First-principles data

Compound	System	Method	Remark	Result
an isolated pair of neutral Co and Cs atoms	lowest electronic state found, relative to the separate atoms	scalar-relativistic ωB97M-V	not checked against measurements	V(r = 0.7 Å) 689.2 eV; V(r = 0.8 Å) 417.4 eV; V(r = 0.9 Å) 251.6 eV; V(r = 1 Å) 153.1 eV; V(r = 1.1 Å) 95.04 eV; V(r = 1.2 Å) 59.91 eV
GaN (gallium nitride)	Al_Ga, neutral charge state	r2SCAN + T-matrix	not checked against measurements	resonance frequency for phonon scattering 7.6 THz
butanal adsorbed on amorphous SiO2 with 4.1 F per nm²	coverage 0.69 per nm², reacted: its O on 1 Si, 1 of its C on 1 O, inserted into a surface bond, and in the surface 1 Si-O bond opened	HSE06-D3//r2SCAN+rVV10	not checked against measurements; one small patch, and a learned potential made the glass; the surface is metastable, as it has a lower form; other products may be lower	adsorption energy of the reacted state relative to the gas-phase molecule (negative if exothermic) -1.27 eV
aqueous equilibrium [Mn(H2O)6]²⁺ + C2H4O7P2⁴⁻ ⇌ [Mn(C2H4O7P2)(H2O)4]²⁻ + 2 H2O	ligand, in any protonation state: 1-hydroxyethane-1,1-diphosphonate	r2SCAN-D4/SMD//B3LYP-D4 with 12 explicit outer waters	the same calculation in ωB97M-V/SMD missed its lab check; the method's mean absolute error on like measurements is 1.9 log units	common logarithm of the equilibrium binding constant at 25 °C 15.4
gas-phase reaction WF5(hmds) → WF5 + hmds	hmds: bis(trimethylsilyl)amido	PBE0-D3(BJ)	-	reactant W-N distance to the leaving group 1.900 Å; total bond order to the leaving ligand (Wiberg-Mayer analysis) 1.19; relaxed bond stiffness (inverse compliance) of the bond being cleaved 414 N/m; net charge on the dissociating ligand in the undissociated reactant from Bader analysis -0.21 e; electronic dissociation energy to frozen fragments 510 kJ mol⁻¹
an adlayer of C6H6 on Si-terminated hexagonal MoSi2(10-11)	1.07 nm² cell	RPBE//rev-vdW-DF2	not checked against measurements; a wider cell binds a lone adsorbate more strongly	average binding energy per adsorbate at 0.9 per nm², with negative meaning bound 1.30 eV
Re interstitial in a-Ta2N	seeded in the largest open-volume sites and relaxed, site-averaged	RPBE on r2SCAN geometries	the same calculation in r2SCAN missed its lab check; a learned potential made the glass; a lower path may be missing; single hops understate the barrier to diffusion	activation energy of the lowest-barrier elementary jump 1.73 eV; solution energy at the transition state of the lowest-barrier hop (bulk Re reference) 2.37 eV
a-InGaZnO (In:Ga:Zn = 2:2:1)	Ga atom (bonded to 5 O; 3.84 Å from the defect) at interstitial H (charge -1; as H on metal; nearest metals Ga at 1.8 Å, Zn at 1.9 Å, In at 2.0 Å, Ga at 3.3 Å and Zn at 3.7 Å)	r²SCAN	not checked against measurements; a learned potential made the glass; usually not the lowest form at this charge; without the cell's charged background, about 0.2 eV higher per unit of positive charge; with the core hole its sign may differ	ΔEB(Ga 1s, initial state) with respect to the pristine-film Ga average 0.07 eV; initial-state gallium 1s core-electron binding energy minus that of the same atom without the defect -0.03 eV
bare AlN(10-10)	C atom (in C2H5S; bonded to 2 H, C and S) of reacted EtSH (split into C2H5S (on Al) and H (on N)), coverage 1.08 per nm²	HSE06 ΔSCF on r2SCAN+rVV10 geometries	not checked against measurements; other products may be lower	core-level C 1s binding-energy shift (relative to C bonded to 2 H, C and S in gaseous EtSH) -1.70 eV
freestanding (-101)-oriented monoclinic HfO2 (P21/c) thin film with a thickness of 8 cation layers	2×1 surface cell, no adsorbates	one-shot HSE06 on r2SCAN+rVV10 orbitals and geometries	this method missed its lab check; the k-mesh can miss a band edge	ionization energy (IE) from the bulk VBM to the mean vacuum level of the two faces 7.78 eV
reaction Rh(EtCp)(chd)* → Rh(cyclo[C(CHCH3)CHCHCHCH])(chd)* + H* on Rh(111)	chd: 1,3-cyclohexadiene	r2SCAN+rVV10//rev-vdW-DF2	this method puts whole depositions too far uphill; the slab's lower magnetic state isn't used	ΔE_rxn (species adsorbed separately) -2.43 eV
clean Si(100)-p(2×2) surface with asymmetric dimers	N atom (bonded to 2 N) of intact adsorbed benzotriazole, surface coverage 0.85 nm⁻²	PBEsol ΔSCF on r2SCAN+rVV10 geometries	not checked against measurements; less sure, as electrons probably drifted into a level that the hole pulls down	core-level N 1s binding-energy shift (relative to N bonded to 2 N in gaseous benzotriazole) -0.72 eV
the gas-phase reaction InCl2(OMe) → InCl(OMe) + Cl	-	a collision-limit estimate on CCSD(T)//PBE0-D3(BJ)	not checked against measurements	upper limit of log10 k∞ (k∞ in s⁻¹) at 200 °C -22.9; upper limit of log10 k∞ (k∞ in s⁻¹) at 300 °C -15.9; upper limit of log10 k∞ (k∞ in s⁻¹) at 400 °C -11.1
clean Mo(110) surface	C atom (bonded to 3 H and C; one of 3 alike) of intact adsorbed AlEt3, surface coverage 0.89 nm⁻²	r2SCAN ΔSCF on r2SCAN+rVV10 geometries	not checked against measurements; at best metastable, as a reacted form is lower	core-level C 1s binding-energy shift (relative to C bonded to 3 H and C in gaseous AlEt3, after adding the adsorbate-free surface's work function) -1.11 eV; initial-state part of the C 1s shift (relative to C bonded to 3 H and C in gaseous AlEt3, after adding the adsorbate-free surface's work function) 1.14 eV; final-state (screening) part of the C 1s shift (relative to C bonded to 3 H and C in gaseous AlEt3, after adding the adsorbate-free surface's work function) -2.25 eV
ZrO2:Y,Ta (6.25 and 6.25 cat%, respectively) in the monoclinic P21/c phase	polar-phase (001) in-plane lattice, ε∥ = 0%, this phase in its lowest-energy epitaxial orientation, single quasirandom Zr28Y2Ta2O64 supercell	r2SCAN+rVV10	-	average AIM (Bader) charge of Y 2.24 e; average AIM (Bader) charge of Zr 2.68 e; average AIM (Bader) charge of Ta 3.03 e; average AIM (Bader) charge of O -1.34 e
gaseous Ir(dmamp)3	dmamp: 1-dimethylamino-2-methyl-2-propoxo	PBE0-D3(BJ)	-	dipole moment of the molecule, μ 6.83 D; HOMO level -4.62 eV; calculated HOMO/LUMO gap, ΔEH-L 4.18 eV; E_ZPVE 1592.6 kJ mol⁻¹; standard molar entropy at 298 K 749 J/(mol K); harmonic ν̃ of the most intense IR band 3041 cm-1
bilayer HfS2 stacked AbC AcB with one layer rotated in plane by 180°	sites labeled bottom to top, uppercase for anions, carriers induced equally by top and bottom gates, Fermi-Dirac occupations at 300 K, frozen geometry	rev-vdW-DF2 with spin-orbit coupling	not checked against measurements	fraction of carriers in layer 1 from the bottom at a hole density of 3×10¹³ cm⁻² 0.54; fraction of carriers in layer 2 from the bottom at a hole density of 3×10¹³ cm⁻² 0.46; fraction of carriers in layer 1 from the bottom at a hole density of 1×10¹³ cm⁻² 0.58; fraction of carriers in layer 2 from the bottom at a hole density of 1×10¹³ cm⁻² 0.42; fraction of carriers in layer 1 from the bottom at a hole density of 0.3×10¹³ cm⁻² 0.65; fraction of carriers in layer 2 from the bottom at a hole density of 0.3×10¹³ cm⁻² 0.35
gas-phase ion-pair formation e⁻ + InMe2(iBu) → InMe(iBu)⁺ + CH3⁻ + e⁻	-	B2GP-PLYP-D3(BJ)//ωB97X-D3(BJ)	not checked against measurements	Eth (thermochemical, 0 K) 8.19 eV
(-211) twin boundary of monoclinic ZrO2	-	r²SCAN	not checked against measurements	energy per unit area to cleave the defect-free crystal along the boundary planes 2.89 J m-2
cyclo[CH(SiI2)CHCHCHCH]* → cyclo[CH(SiI)CHCHCHCH]* + I* on Ni-terminated δ-Ni2Si(100) (axes b < a < c)	-	r2SCAN+rVV10//rev-vdW-DF2	not checked against measurements	ΔE_rxn (species adsorbed separately) -0.33 eV
amorphous Al2O3 with 7.2 OH per nm²	reaction BCl3 → BCl2* + Cl*, 1.11 nm² cell, gas at 10 Pa	transition-state theory on optB88-vdW//r2SCAN+rVV10	r2SCAN+rVV10 missed its lab check on sticking probabilities; includes a surface proton's move; one patch of a glass that a learned potential made; other bonds change too; the slab has a lower form	common logarithm of the forward reaction rate coefficient (per second, from the adsorbed state) at 250 °C 8.8
Er-doped polar orthorhombic HfO2 (Pca2₁) with Er on 6.25% of cation sites and charge-compensating vacancies on 1.56% of O sites	σ = 0, Hf30Er2O63 SQS (one configuration), homogeneous P reversal through P4_2/nmc	r²SCAN	the same calculation in r2SCAN+rVV10 missed its lab check; the tetragonal structure is distorted; real films switch at far lower fields	Ec,int from the path's maximum slope, forward direction 16.2 MV/cm; intrinsic coercive field from the maximum slope of the switching path, backward 13.0 MV/cm
indium gallium oxide (amorphous, 1 In per 2 Ga)	In atom (neighbours O at 2.11, 2.13, 2.15 and 2.19 Å; H at 1.83 Å; nearest metal Ga at 3.09 Å; 1.83 Å from the defect) at an O vacancy holding one H (charge +1; as H on metal; the missing O was bonded to 1 In and 3 Ga; nearest metals Ga at 2.1 Å, Ga at 2.1 Å, In at 2.2 Å, Ga at 2.4 Å and Ga at 3.2 Å)	r2SCAN ΔSCF	not checked against measurements; a learned potential made the glass; without the cell's charged background, about 0.2 eV higher per unit of positive charge	In 3d chemical shift in binding energy, referenced to the average of all In sites in the defect-free film 0.27 eV
Ti(cyclo[CCHCHCHCH])(N(CH3)2)3 adsorbed on Si-terminated TiSi(210) (axes b < c < a)	-	rev-vdW-DF2	-	nearest-neighbour Ti_ads–Si_surf distance 2.62 Å; shortest bond from adsorbate Ti to surface Ti 3.15 Å; nearest-neighbour N_ads–Ti_surf distance 2.20 Å; nearest-neighbour C_ads–Si_surf distance 2.01 Å; nearest-neighbour C_ads–Ti_surf distance 2.30 Å; max. Ti-N bond length (adsorbate) 2.05 Å